1. LiAgTe in #67: r²SCAN effective mass of electrons 0.71 m_e
2. KLi2BN2 in #139: PBEsol effective mass of electrons 0.49 m_e
3. Mg2Hg3Zn3S8 in #156: r²SCAN effective mass of electrons 0.17 m_e
4. HfTi3N4Br4 in Pm: LDA effective mass of electrons 1.37 m_e
5. Ga2SeTe2 in Cc: r²SCAN effective mass of electrons 0.31 m_e
6. Al2STe2 in Imm2: SCAN+rVV10 effective mass of electrons 0.37 m_e
7. Cu2InGaW4O16 in #5: PBEsol (remark: doubtful) effective mass of electrons 1.81 m_e
8. Ta2AsPO10 in #115: MN15-L effective mass of electrons 0.85 m_e